V$_{\mathrm{Ge}}^{×}$ in hafnium germanate (space group P4/nbm, #125) (48 atoms per supercell) was studied in r²SCAN+D3(BJ) (remark: doubtful), where its computed largest energy gap near the Fermi level equals 3.577 eV.